Simulation summary

gas-phase dissociative ionization e⁻ + TiCp(OH) → Ti(OH)⁺ + Cp + 2 e⁻ by r2SCAN-D4//ωB97X-D3(BJ) (remark: not checked against measurements; an electronic state is unsure) -> thermochemical threshold energy at 0 K 10.82 eV
gas-phase dissociative electron attachment e⁻ + nBuNH2 → nPr + CH2NH2⁻, parent molecule: butylamine by ωB97M-V//ωB97X-D3(BJ) (remark: not checked against measurements) -> thermochemical threshold energy at 0 K 3.96 eV
gas-phase dissociative ionization e⁻ + MePO3H2 → CH3P(O)OH⁺ + OH + 2 e⁻, parent molecule: methylphosphonic acid by PBE0-D3(BJ)//ωB97X-D3(BJ) (remark: not checked against measurements) -> thermochemical threshold energy at 0 K 12.53 eV
F⁻ + SiF(NH3)⁺ ion-pair channel of gas-phase SiF2(NH3) under electron impact by ωB97M-V//ωB97X-D3(BJ) (remark: not checked against measurements) -> thermochemical threshold energy at 0 K 8.99 eV
dissociative electron attachment to gas-phase MoCl2(CO)3 yielding MoCl(CO)3⁻ + Cl by ωB97M-V//ωB97X-D3(BJ) (remark: not checked against measurements; a ground state's spin is unsure) -> thermochemical threshold energy at 0 K -0.14 eV
gas-phase EI fragmentation pathway RhCl(PF3) + e⁻ → [RhCl]⁺ + PF3 + 2e⁻ by B2GP-PLYP-D3(BJ)//ωB97X-D3(BJ) (remark: not checked against measurements; a ground state's spin is unsure) -> thermochemical threshold energy at 0 K 10.97 eV
gas-phase dissociative ionization e⁻ + BH2(NHtBu) → BH(NHtBu)⁺ + H + 2 e⁻ by ωB97M-V//ωB97X-D3(BJ) (remark: not checked against measurements) -> thermochemical threshold energy at 0 K 10.61 eV
the gas-phase dissociative ionization e⁻ + AlMe2(NEt2) → AlMe(NEt2)⁺ + CH3 + 2 e⁻ by B2GP-PLYP-D3(BJ)//ωB97X-D3(BJ) (remark: not checked against measurements) -> thermochemical threshold energy at 0 K 9.23 eV
ion-pair process e⁻ + InH2(AsH3) → [InH2]⁻ + [AsH3]⁺ + e⁻ (gas phase) by PBE0-D3(BJ)//ωB97X-D3(BJ) (remark: not checked against measurements) -> thermochemical threshold energy at 0 K 8.68 eV
gas-phase dissociative ionization e⁻ + BCl(NMe3) → BCl⁺ + NMe3 + 2 e⁻ by PBE0-D3(BJ)//ωB97X-D3(BJ) (remark: not checked against measurements) -> thermochemical threshold energy at 0 K 10.33 eV
the gas-phase dissociative ionization e⁻ + Hf(NH2)3(NMe2) → Hf(NH2)3 + NMe2⁺ + 2 e⁻ by B2GP-PLYP-D3(BJ)//ωB97X-D3(BJ) (remark: not checked against measurements; a ground state's spin is unsure; the ion is taken intact, though it has a lower isomer) -> thermochemical threshold energy at 0 K 12.95 eV
production of OH⁻ plus IrCl by dissociative attachment of a free electron to vapor-phase IrCl(OH) by ωB97M-V//ωB97X-D3(BJ) (remark: not checked against measurements) -> thermochemical threshold energy at 0 K 2.07 eV